DFT results

crystal, case, functional, remark, result
amorphous HfO2 surface bearing 6.7 OH groups per nm², "reaction [C4H7O2]* + HfCl4 → Cl* + [C4H7O2]HfCl3* at a full inhibitor layer of butanoic acid (bound by nPrCOOH + OH* → C4H7O2* + H2O; 5.0 per nm²), lateral cell area: 1.19 nm²", r²SCAN+rVV10, not checked against measurements; a higher saddle may lie on the way; an unconfirmed saddle; one patch of a glass that a learned potential made, ETS − E(separated reactants) 0.19 eV; energy barrier with respect to the adsorbed state 0.65 eV
bare Ru(0001), "bis(cyclopentadienyl)dimethylhafnium adsorbed on a full inhibitor layer of acetic acid (bound by AcOH → C2H3O2* + ½ H2; 7.6 per nm²), less one molecule per cell,, 1.57 nm² cell, gas at 10 Pa", transition-state theory on rev-vdW-DF2//r²SCAN+rVV10, not checked against measurements; with estimated vibrations, "log₁₀ of the equilibrium fractional surface coverage of the undissociated molecule at 250 °C, reactions excluded -10.8"
"methyl-terminated amorphous SiO2 with residual OH (2.8 Si-CH3 and 1.4 OH per nm²), a model of SiOCH", "reaction O-H* + Mn(EtCp)2 → O-Mn(EtCp)* + EtCpH (Mn(EtCp)2 = bis(ethylcyclopentadienyl)manganese), lateral cell area: 1.45 nm²", rev-vdW-DF2//r²SCAN+rVV10, "r2SCAN+rVV10 missed its lab check on barriers; includes a change of spin, on which the methods differ by about 1 eV; one patch of a glass that a learned potential made; the slab may have a lower form", energy barrier with respect to the adsorbed state 1.40 eV
clean tungsten (110) surface, "reaction AlMe2(OiPr) → AlMe(OiPr)* + Me* (AlMe2(OiPr) = isopropoxodimethylaluminium) at a full inhibitor layer of butanethiol (bound by BuSH → C4H9S* + ½ H2; 6.1 per nm²), lateral cell area: 1.48 nm²", optB88-vdW//r²SCAN+rVV10, "not checked against measurements; the inhibitors move aside, over an unknown barrier", ΔE_rxn (separated reactants → adsorbed products) 3.07 eV
clean copper (111) surface, "tricarbonyl(trimethylenemethane)ruthenium adsorbed on a full inhibitor layer of pivalic acid (bound by tBuCOOH → C5H9O2* + ½ H2; 3.4 per nm²), less one molecule per cell,, lateral cell area: 1.48 nm²", transition-state theory on optB88-vdW//r²SCAN+rVV10, "not checked against measurements; the inhibitors move aside, over an unknown barrier; with estimated vibrations", base-10 logarithm of the rate constant for desorption of the intact molecule in s⁻¹ at 150 °C 12.4
bare TiN(100), "reaction Ru(tmm)(CO)3 → Ru(tmm)(CO)2* + CO* (Ru(tmm)(CO)3 = tricarbonyl(trimethylenemethane)ruthenium) at a full inhibitor layer of CF3C2H4SH (bound by CF3C2H4SH → C3H4SF3* + ½ H2; 5.6 per nm²), less one molecule per cell,, 1.78 nm² cell", r²SCAN+rVV10, "not checked against measurements; a structure isn't fully relaxed; from a constrained structure, not a true saddle; its electronic state is in doubt", energy barrier with respect to the adsorbed state 3.00 eV
"disordered RuO2 layer on Ru(0001), with 3.8 OH per nm² (a model of ruthenium's native oxide)", "reaction O-H* + Hf(NMe2)4 → O-Hf(NMe2)3* + HNMe2 (Hf(NMe2)4 = tetrakis(dimethylamido)hafnium) at a full inhibitor layer of bis(dimethylamino)dimethylsilane (bound by SiMe2(NMe2)2 + H* → SiC4H12N* + C2H7N; 1.9 per nm²), less one molecule per cell,, lateral cell area: 1.57 nm²", rev-vdW-DF2//r²SCAN+rVV10, "not checked against measurements; from a constrained structure, not a true saddle; its electronic state is in doubt; one patch of a glass that a learned potential made; the products lie above the transition state", "ETS − E(separated reactants) -2.77 eV; change in transition-state energy due to the inhibitor (inhibited − uninhibited, most favorable site on each) 0.02 eV"